Simulation summary

The band of the umbrella of GeH3 bonded to Si (one mode per cell) at the reacting site after the step GeH4(g) → GeH3* + H* (at an adatom and the nearest rest atom (bare Si and bare Si)) on clean Si(111)-2×2 with adatoms (in-plane cell area of 1.5 nm²) was studied in DFT-PBEsol (remark: the product may have lower forms), where its harmonic wavenumber equals 736 cm-1.
The band of the Si-O stretch of OH bonded to Si (mixed with the bend of OH bonded to Si; motion of the slab's own bonds; 5 modes per cell) at the reacting site before the step O-H* + HfCl4 → O-HfCl3* + HCl on (101) surface of α-cristobalite SiO2 with 4.9 Q³ silanols/nm² (in-plane cell area of 1.6 nm²) was studied in DFT-PBEsol (remark: such values missed their lab check in r2SCAN+rVV10), where its harmonic wavenumber (intensity-weighted mean) equals 905 cm-1.